{"compound": "monoclinic W2MoSi4Ge2", "space_group": "C2", "method": "PET-MAD-S 1.6+D3(BJ) (machine-learned potential)", "shear modulus (VRH average) [GPa]": 150.1, "Young's modulus (Voigt–Reuss–Hill average) [GPa]": 357.8, "highest Γ-point phonon frequency of the simulation cell [cm^-1]": 419.7, "formation energy referenced to the C222 phases of W2MoSi6 and W2MoGe6 [meV atom⁻¹]": 30.12}
{"compound": "monoclinic Be4Si3GeAs4P4", "space_group": "Cm", "method": "SevenNet-0 (machine-learned potential)", "shear modulus (VRH average) [GPa]": 23.64, "Young's modulus (Voigt–Reuss–Hill average) [GPa]": 63.64, "highest Γ-point phonon frequency of the simulation cell [cm^-1]": 498.8}
{"compound": "trigonal Co9Pd5", "space_group": "P3m1", "method": "EAM (force field)", "shear modulus (VRH average) [GPa]": 57.11, "Young's modulus (Voigt–Reuss–Hill average) [GPa]": 154.8, "C11 [GPa]": 265.3, "C12 [GPa]": 158.4, "C13 [GPa]": 120.8, "C33 [GPa]": 272.6}
{"compound": "orthorhombic Mg3AsSb", "space_group": "Pmm2", "method": "PET-MAD-S 1.6 (machine-learned potential)", "shear modulus (VRH average) [GPa]": 26.88, "Young's modulus (Voigt–Reuss–Hill average) [GPa]": 66.36}
{"compound": "InGa3Se4", "space_group": "Cm", "method": "SevenNet-0+D3(BJ) (machine-learned potential)", "shear modulus (VRH average) [GPa]": 14.64, "Young's modulus (Voigt–Reuss–Hill average) [GPa]": 37.90}
{"compound": "AgPt", "space_group": "P4/mmm", "method": "SevenNet-l3i5 (machine-learned potential)", "shear modulus (VRH average) [GPa]": 38.18, "Young's modulus (Voigt–Reuss–Hill average) [GPa]": 105.8, "νH": 0.386, "polycrystalline longitudinal sound velocity [km s⁻¹]": 3.701, "polycrystalline transverse sound velocity [km s⁻¹]": 1.597, "Debye temperature from elastic constants [K]": 209.7}
{"compound": "rhombohedral GaSc2AlO6", "space_group": "R3", "method": "SevenNet-0 (machine-learned potential)", "shear modulus (VRH average) [GPa]": 79.75, "Young's modulus (Voigt–Reuss–Hill average) [GPa]": 208.1, "C11 [GPa]": 321.4, "C12 [GPa]": 156.7, "C13 [GPa]": 106.7, "C33 [GPa]": 246.2}
{"compound": "monoclinic HfZr2Ti3N6", "space_group": "Cm", "method": "PET-MAD-S 1.6 (machine-learned potential)", "shear modulus (VRH average) [GPa]": 141.9, "Young's modulus (Voigt–Reuss–Hill average) [GPa]": 352.6, "νH": 0.243}
{"compound": "orthorhombic Zn4SSeTe2", "space_group": "Amm2", "method": "PBE", "shear modulus (VRH average) [GPa]": 25.05, "Young's modulus (Voigt–Reuss–Hill average) [GPa]": 64.60}
{"compound": "tetragonal MgZnO2", "space_group": "P4/mmm", "method": "MACE-MPA-0 (machine-learned potential)", "shear modulus (VRH average) [GPa]": 87.17, "Young's modulus (Voigt–Reuss–Hill average) [GPa]": 222.4, "formation energy referenced to the Fm-3m phases of ZnO and MgO [meV atom⁻¹]": -9.109, "νH": 0.276, "polycrystalline longitudinal sound velocity [km s⁻¹]": 7.444, "polycrystalline transverse sound velocity [km s⁻¹]": 4.142}
{"compound": "TiNb2MoN4", "space_group": "P-3m1", "method": "PET-MAD-S 1.6 (machine-learned potential)", "shear modulus (VRH average) [GPa]": 187.8, "Young's modulus (Voigt–Reuss–Hill average) [GPa]": 456.2, "C11 [GPa]": 463.8, "C12 [GPa]": 135.4, "C13 [GPa]": 152.7, "C33 [GPa]": 605.9}
{"compound": "monoclinic Fe3CoPt5Ni3", "space_group": "P2/m", "method": "EAM (force field)", "shear modulus (VRH average) [GPa]": 50.45, "Young's modulus (Voigt–Reuss–Hill average) [GPa]": 139.7}
{"compound": "Co2Ta5NbS12", "space_group": "P321", "method": "PET-OMat-S (machine-learned potential)", "shear modulus (VRH average) [GPa]": 64.56, "Young's modulus (Voigt–Reuss–Hill average) [GPa]": 152.5, "highest Γ-point phonon frequency of the simulation cell [cm^-1]": 384.2, "formation energy referenced to the P6322 phases of CoTa3S6 and CoNb3S6 [meV atom⁻¹]": -1.370}
{"compound": "monoclinic In2AlGaP2As2", "space_group": "Pm", "method": "PBEsol", "shear modulus (VRH average) [GPa]": 34.56, "Young's modulus (Voigt–Reuss–Hill average) [GPa]": 88.67, "formation energy referenced to the Pmn21 phases of InGaPAs and InAlPAs [meV atom⁻¹]": 0.750}
{"compound": "hexagonal CaCu4Pt", "space_group": "P-6m2", "method": "PET-OMAD-S (machine-learned potential)", "shear modulus (VRH average) [GPa]": 49.50, "Young's modulus (Voigt–Reuss–Hill average) [GPa]": 129.8, "highest Γ-point phonon frequency of the simulation cell [cm^-1]": 262.3, "formation energy referenced to the P6/mmm phases of CaCu5 and CaPt5 [meV atom⁻¹]": -102.3, "νH": 0.311, "polycrystalline longitudinal sound velocity [km s⁻¹]": 4.487}
{"compound": "Ti3MoN2", "space_group": "Imm2", "method": "PET-OMat-S (machine-learned potential)", "shear modulus (VRH average) [GPa]": 76.66, "Young's modulus (Voigt–Reuss–Hill average) [GPa]": 201.2, "νH": 0.312, "polycrystalline longitudinal sound velocity [km s⁻¹]": 6.889, "polycrystalline transverse sound velocity [km s⁻¹]": 3.598, "Debye temperature from elastic constants [K]": 516.3}